{"formula": "(111)-oriented CoSi2 with a bare surface ending in the atomic planes Si, Co, Si", "case": "Al atom (in C3H10AlN; bonded to H and N, and to Co and Si of the surface) of reacted AlH3(NMe3) (split into C3H11AlN (on Co and Si) and H (on Co)), surface concentration Γ = 0.91 nm⁻²", "xc": "r²SCAN+rVV10", "remark": "other products may be lower", "length of the Al–H bond [Å]": 1.59, "length of the Al–N bond [Å]": 2.04, "adsorbate–surface Al–Co bond length [Å]": 2.33, "adsorbate–surface Al–Si bond length [Å]": 2.56, "height above the topmost non-hydrogen atom of the adsorbate-free surface [Å]": 1.7}